Hf₂FeRu (P4/mmm); r²SCAN; critical temperature for antiferromagnetic order 382 K; magnon bandwidth 360 meV; maximum magnon velocity v_max 48 km/s; minimum magnon velocity v_min 20 km/s